Simulation summary

- rhombohedral NiNa2Mn2O6 [R3]: DFT-r2SCAN (remark: doubtful) harmonic average of the effective mass of holes over crystal directions 6.044 mₑ
- Ga2AlP3 [Cm], at 4 GPa: HSE06@PBE theoretical smallest direct gap 2.403 eV